First-principles data

| Crystal | Space group | Case | Method | Remark | Result |
|---|---|---|---|---|---|
| amorphous AlOF model | - | ligand transfer F* + SiHCl(CH3)2 → Cl* + SiHF(CH3)2, which hands Cl to a top Al atom (originally bonded to 4 F and 2 O), lateral cell area of 1.39 nm² | HSE06-D3(BJ)//r2SCAN+rVV10 | r2SCAN+rVV10 missed its lab check on barriers; a more strongly bound state lies off this path; one site of one small amorphous model; the starting site has a lower form | effective barrier including desorption, defined as the largest rise from any state to a later state 1.23 eV |
| pristine (110) surface of rutile TiO2 | - | ordered monolayer of the carboxylic acid C13H23F3O2 (R-COOH → RCOO* + H*, R = 12,12,12-trifluorododecyl, H* on a surface anion), molecules packed at 3.49 per nm², 2 to a cell | rev-vdW-DF2 | this kind of calculation missed its lab check; sensitive to the slab's thickness | monolayer height, measured from the uncoated surface's highest atom to the molecules' highest atom with H omitted 12.8 angstrom |
| WC | P-6m2 | self-supporting film (orientation (10-10), thickness 3.03 nm), asymmetric slab of 24 atomic layers, C-terminated top surface, T = 300 K, transport along [0001] | RPBE on rescaled r2SCAN geometries | not checked against measurements; functionals differ widely on its moments | G_ball/W 15.1 G₀/nm; Sharvin conductance per unit cross section GSh/A 0.384 ×10¹⁵ S/m²; specific ballistic conductance (G/A) divided by its bulk value 1.68; ratio of electrical conductivity to that of the bulk for a common constant relaxation time 1.39; fraction of the ballistic conductance carried by the more conductive spin channel 50 % |
| In-Ga-O in the amorphous phase (In:Ga at. ratio 2:1) | - | O atom (of a hydroxyl; neighbours In at 2.13 Å (which has 6 O), In at 2.29 Å (6 O), In at 2.31 Å (5 O); H at 0.989 Å; 0.99 Å from the defect) at interstitial H (charge +1; as a hydroxyl; nearest metals In at 2.3 Å, In at 2.6 Å, In at 2.7 Å, In at 2.7 Å and Ga at 3.0 Å) | r2SCAN with a full core hole | such values missed their lab check; a learned potential made the glass | O K-edge XAS onset shift vs. the same atom in the defect-free structure 1.49 eV; O K-edge XAS spectral centroid relative to that of the same atom in the absence of the defect 0.82 eV |
| uncharged 180° domain wall in an SnS-type monolayer of PbSnSe2 (Sn and Se above, Pb and Se below) | - | started on a row with a lower metal, two walls per 10 cells | r2SCAN+rVV10 | not checked against measurements; the wall may be at a saddle, and functionals differ widely | domain wall energy (negative if stripe domains are favored) 15.22 meV/Å; DW thickness via the steepest gradient between neighboring rows 9.6 angstrom; max. polar off-centering between DWs divided by the monodomain value 0.96 |
| adsorbate-free Ge(100) with tilted dimers in a p(2×2) arrangement | - | band of the antisymmetric Si-C stretch of CH3 bonded to Si (mixed with the rock of CH3 bonded to Si; one mode per cell) at the reacting site after the step SiMe3(NMe2) → SiMe3* + NMe2*, lateral cell size 1.3 nm² | rev-vdW-DF2 | the product may have lower forms | harmonic vibrational frequency 683 1/cm |
| one Cs atom on free-standing monolayer 1H-WS2 with O in place of one S of the upper face | - | where it lands from below | r2SCAN+rVV10 | the spin state depends on the k-mesh | Cs magnetic moment (Hirshfeld) 0.00 μ_B; total magnetisation 1 μ_B |
| (101) face of alpha-cristobalite SiO2 carrying 4.9 hydroxyls per square nanometre as single silanols | - | Fe atom (in C4FeO4; bonded to 4 C, and to O of the surface) of the adsorbed product of the step Fe(CO)5 → Fe(CO)4* + CO, 0.61 nm⁻² coverage | r2SCAN ΔSCF on r2SCAN+rVV10 geometries | not checked against measurements; the product may have lower forms; less sure for a transition metal in a compound | Fe 2p3/2 CLS in the initial-state approximation, relative to Fe bonded to 5 C in an isolated Fe(CO)5 molecule -0.92 eV |